Calculated properties

MnFeCo<sub>6</sub>Si<sub>8</sub> (#146) / PBE (remark: doubtful: it includes the strain energy of another functional's geometry) / formation energy -0.53 eV per atom
Cd5ZnSSe5 (Pm) / Stillinger-Weber (force field) / lowest optical phonon at the zone centre (negative if imaginary) 62.20 cm⁻¹
L10 PtZn (P4/mmm) / PET-OMAD-S (machine-learned potential) / bulk modulus 187 GPa
Cs<sub>2</sub>InAlH<sub>6</sub> (#225) / revPBE / formation energy -0.02 eV per atom
ordered Sn<sub>0.2</sub>Si<sub>0.8</sub>C (#160) / PBE / mean electron effective mass 0.39 electron masses
tetragonal pentamolybdenum trisilicide (#140) / optB88-vdW (remark: doubtful: it includes the strain energy of another functional's geometry) / formation energy -0.16 eV per atom [measured: formation enthalpy = -285 kJ/mol (298 K)]
shandite (Ni<sub>3</sub>Pb<sub>2</sub>S<sub>2</sub>) / LDA / formation energy -0.41 eV per atom
Fe3Co2Ni (Cmmm) / PBE / volume 11.5 Å³ per atom